[r2SCAN+rVV10] CrGeO5 (space group P4/n): magnetization M = 0.0 μB/atom
[r2SCAN meta-GGA] AcRhSi3 (space group Cmmm): D_calc = 6.76 g/cc, formation energy ΔEcp relative to the most competing phases = 157 meV per atom, energy of cohesion = 5.22 eV per atom, density of states at the Fermi level = 0.53 per eV per atom